Simulation summary

Q: What does LAK on r2SCAN geometries give for an In atom (bonded to 4 O at 2.06 to 2.19 Å) in InGaZnO4 in the amorphous state (non-defective cell, melt-quench realization 6) (remark: such values missed their lab check, which had only other elements; a learned potential made the glass; the sign means little, as η is near 1)?
A: The quadrupole coupling C_Q of ¹¹⁵In is -280 MHz.

Task: estimate the r2SCAN+rVV10 result for C2H5OH* on an otherwise adsorbate-free Mo(110) facet (undissociated, 0.89 molecules/nm²).
Answer: shortest bond from adsorbate O to surface Mo 2.36 Å, largest change in C-O bond length on adsorption 0.049 Å and largest change in O-H bond length on adsorption 0.014 Å

Q: What does optB88-vdW//r2SCAN+rVV10 give for the reaction [C2H3O2]* + WF6 → F* + [C2H3O2]WF5 at a full inhibitor layer of acetic acid (bound by AcOH + NH2* → C2H3O2* + NH3; 4.3 per nm²) on amorphous Si3N4, surface groups: 4.3 NH2/nm² + 4.3 NH/nm² (1.16 nm² periodic slab model) (remark: not checked against measurements; a higher saddle may lie on the way; from a constrained structure, not a true saddle; its edge-sharing tetrahedra may be unusually reactive; one patch of a glass that a learned potential made; the slab has a lower form)?
A: The transition-state energy (relative to the separated reactants) is 0.82 eV and the activation barrier (from the adsorbed state) is 1.39 eV.

Q: What does DD-RSH-CAM give for Na substituting for Ti (NaTi) in rutile TiO2?
A: The transition level above valence band (+1/-3) is 1.12 eV and the transition level below conduction band (+1/-3) is 2.97 eV.

Q: What does rev-vdW-DF2 give for the band of the Mo-O stretch of O bonded to Ge and Mo (mixed with the Ge-O stretch of O bonded to Ge and Mo; one mode per cell) at the reacting site after the step O-H* + MoO2Cl2 → O-MoO2Cl* + HCl on Ge(100)-(2×1) with coadsorbed OH and H (one pair per dimer, all OH along one edge of the dimer row) (slab model with a cell area of 1.3 nm²) (remark: the product may have lower forms)?
A: The mean length of the stretching bonds is 1.855 Å.

Q: What does r2SCAN+rVV10 give for the reaction Ru(EtCp)2 → C14H17Ru* + H* (by C-H scission; Ru(EtCp)2 = bis(ethylcyclopentadienyl)ruthenium) at a full inhibitor layer of 2,2,6,6-tetramethyl-3,5-heptanedione (enol) (bound by Hthd → C11H19O2* + ½ H2; 1.9 per nm²) on clean Ru(0001) (1.57 nm² periodic slab model) (remark: not checked against measurements; an unconfirmed saddle)?
A: The transition-state energy (relative to the separated reactants) is 0.99 eV, the activation barrier (from the adsorbed state) is 1.64 eV and the shift of the transition-state energy by the inhibitor (inhibited less uninhibited surface, each at its best site) is 3.28 eV.

Q: What does r2SCAN ΔSCF on r2SCAN+rVV10 geometries give for a C atom (in C3H7O; bonded to H, O and 2 C) of reacted iPrOH (split into C3H7O (on Si) and H (on O)) on dried amorphous SiO2, with strained, exposed Si and 1.4 free OH per nm² (coverage 0.69 per nm²) (remark: not checked against measurements; one small patch, and a learned potential made the glass; the surface is metastable, as it has a lower form; other products may be lower)?
A: The core-level C 1s binding-energy shift (relative to C bonded to H, O and 2 C in gaseous iPrOH) is 0.30 eV, the initial-state part of the C 1s shift (relative to C bonded to H, O and 2 C in gaseous iPrOH) is 1.15 eV and the final-state (screening) part of the C 1s shift (relative to C bonded to H, O and 2 C in gaseous iPrOH) is -0.85 eV.

Q: What does r2SCAN + transition-state theory give for interstitial H in amorphous In-Zn oxide (In:Zn = 1:3) (153-atom sample no. 7) (remark: a learned potential made the glass; the activation energy is too high, to judge by measurements)?
A: The log10 of the defect's diffusivity in cm²/s (charge +1, at 100 °C) is -17.7, the log10 of the defect's diffusivity in cm²/s (charge +1, at 200 °C) is -14.1, the log10 of the defect's diffusivity in cm²/s (charge +1, at 300 °C) is -11.7 and the log10 of the defect's diffusivity in cm²/s (charge +1, at 400 °C) is -10.1.